Computed values

Ti2Mo2Ru (I4/mmm), (001) surface, ending in Mo over Mo by r2SCAN meta-GGA => work function Φ 3.77 eV
Te4O9 (R-3), substitutional C impurity at the O site, Wyckoff position 18f (0.03, 0.77, 0.55) by r2SCAN+rVV10 with HSE06 band edges (remark: further charges may be stable) => no. of unpaired e⁻ (charge +4) 0.00, no. of unpaired e⁻ (charge +3) 1, no. of unpaired e⁻ (charge +2) 0.00, no. of unpaired e⁻ (charge +1) 1, no. of unpaired e⁻ (charge 0) 0.00
V0.067Be0.933Se (F-43m), randomly mixed alloy by r2SCAN meta-GGA => E_mix 27.3 meV per atom, regular-solution interaction parameter 0.876 eV per shared site, net spin moment m_s 0.10 μ_B/atom, density 4.26 g/cm^3, V/V_Vegard − 1 0.5 %
β-BeO, substitutional Mg impurity at the Be site by r2SCAN with HSE06 band edges => ε(0/2−) − E_v 8.71 eV, E_c − ε(0/2−) 0.43 eV